Computed values

Formula & Space group & Case & Method & Volume [Å3/atom] \\
\hline
ordered Sc$_{0.75}$Al$_{0.25}$N & I4/mmm & biaxial ε$_∥$ = -0.5%, (001) plane & mBEEF & 10.7 \\